Calculated properties

| crystal | case | theory | result |
|---|---|---|---|
| baddeleyite-type hafnium oxide | substitutional strontium impurity at the hafnium site (Sr$_{\mathrm{Hf}}$), charge -2, atom: Hf with 7 O at 2.00 to 2.29 Å, 3.3 Å from the defect | r²SCAN | Hf Bader charge q (ground state) 2.62 e; Hf Bader charge variation ΔQ with respect to the perfect lattice -0.03 e |
| (101) face of alpha-cristobalite SiO$_2$ carrying 4.9 hydroxyls per square nanometre as single silanols | Hf atom (in a molecule with no bond to the surface; bonded to 3 N and 5 C) of intact adsorbed HfCp(NMe2)3, coverage 0.61 per nm² | r2SCAN on r2SCAN+rVV10 geometries | ground-state q$_{Bader}$(Hf) 2.28 e; Bader charge on core-ionised Hf, counting the hole's positive charge 2.23 e; Bader electron gain ΔN of the adsorbate in response to core ionization (overestimates the transferred charge) 0.07 |